Calculated properties

Formula & Symmetry & Theory & Largest screened d-shell local moment in the paramagnetic phase [μ_B] & Largest instantaneous d-shell magnetic moment [μ_B] & m*/m$_{band}$ \\
\hline
ordered Ta$_{0.5}$Nb$_{2.5}$Cd$_{2}$ & Cmmm, No. 65 & PBEsol+DMFT & 0.129 & 1.779 & 1.101 \\